Computed values

the gas-phase dissociative electron attachment e⁻ + PbCl2 → PbCl⁻ + Cl | B2GP-PLYP-D3(BJ)//ωB97X-D3(BJ) (remark: not checked against measurements) | thermochemical threshold energy at 0 K: 2.19 eV
In-Ga-Zn oxide (amorphous, 4:1:1 metal atomic ratio), Ga atom (bonded to 4 O at 1.81 to 1.88 Å) (the lower in coupling of 2 such), sample 2, generated by quenching, no defect introduced | HSE06 on r2SCAN geometries (remark: such values missed their lab check; a learned potential made the glass) | quadrupole coupling C_Q of ⁷¹Ga: 14.7 MHz
pristine p(2×2)-reconstructed Si(100) with buckled dimers, C atom (bonded to 3 H and C; one of 2 alike) of intact adsorbed iPrOH, surface coverage 0.85 nm⁻² | r2SCAN ΔSCF on r2SCAN+rVV10 geometries (remark: not checked against measurements) | core-level C 1s binding-energy shift (relative to C bonded to 3 H and C in gaseous iPrOH): -0.02 eV | initial-state part of the C 1s shift (relative to C bonded to 3 H and C in gaseous iPrOH): 1.63 eV | final-state (screening) part of the C 1s shift (relative to C bonded to 3 H and C in gaseous iPrOH): -1.65 eV
oxygen vacancy in amorphous In–Zn–O (In:Zn = 1:3), EF − E_CBM = 0, Δμ = 0 with respect to ½O₂ | HSE06 (remark: a learned potential made the glass; not checked against measurements) | standard deviation over samples of the formation energy at the most stable site (charge +2): 0.35 eV | standard deviation over samples of the formation energy at the most stable site (charge 0): 0.31 eV
the reaction CH3C* + O* → CH2C* + OH* on Mo(111) | harmonic transition-state theory on RPBE//rev-vdW-DF2 | log10 of the forward rate constant in s⁻¹ (200 °C, per site at unit coverages): 4.8 | log10 of the forward rate constant in s⁻¹ (300 °C, per site at unit coverages): 6.2 | log10 of the forward rate constant in s⁻¹ (400 °C, per site at unit coverages): 7.1 | log10 of the backward rate constant in s⁻¹ (300 °C, per site at unit coverages): 6.8
TS1 structure for attack of HCl on Si(OSiH₃)F₂-OSiH₃ (a molecular model of SiO₂) leading to Si–O cleavage in water, 3 further explicit waters, etchant at 1 mol/L, its parts already together, associative path; at this point: Si-O forms | B3LYP-D4/C-PCM | Si-O distance (bond to the leaving group): 1.623 Å | magnitude of the imaginary frequency: 161 cm-1 | Si-O distance (forming bond): 2.287 Å | angle between the forming bond and the bond to the leaving group: 85 degrees
Al3 Sc1 (Pm3̄m), Ga substituting for Al (Ga_Al) | RPBE + defect scattering theory (remark: not checked against measurements) | residual resistivity in the dilute limit: 0.220 μΩ cm per at.%
gaseous AlMe2(OEt) | PBE0-D3(BJ) | dipole moment: 0.89 D | HOMO energy: -7.48 eV | calculated HOMO-LUMO gap: 7.05 eV | zero-point energy: 371.1 kJ/mol | standard entropy at 298 K: 421 J/(mol K) | harmonic wavenumber of the strongest infrared band: 1203 cm-1